We ran HSE06-D3(BJ)//r2SCAN+rVV10 on a neutral Sn atom on Ge's site in adsorbate-free Ge(001)-(2×1) strained biaxially by −3.0% in the surface plane (1.20 nm² cell) (remark: r2SCAN+rVV10 missed its lab check; includes a rearrangement of the surface) and found that its segregation energy from the ninth to the third atomic layer (under a dimer row), negative if favourable is -0.10 eV and its segregation energy from the ninth to the fourth atomic layer (under a dimer row), negative if favourable is 0.10 eV.

We ran RPBE//r2SCAN+rVV10 on a neutral Te atom on Si's site in clean Si(001)-2×1 terminated by a monolayer of Ge (2.36 nm² cell) (remark: r2SCAN+rVV10 missed its lab check; includes a rearrangement of the surface; may include the trapping of the dopant's carrier) and found that its segregation energy from the ninth to the third atomic layer (under a dimer row), negative if favourable is -0.84 eV and its segregation energy from the ninth to the fourth atomic layer (under a dimer row), negative if favourable is -0.95 eV.